Computed values

InZnNd (P6_3/mmc, hexagonal)
functional: r2SCAN
field gradient Vzz (Zn): 6.40 ×10²¹ V/m²
field gradient's asymmetry (Zn): 0.00
quadrupole coupling size (Zn): 18.9 MHz
highest NQR line (Zn): 5.66 MHz
field gradient Vzz (In): 6.56 ×10²¹ V/m²
field gradient's asymmetry (In): 0.00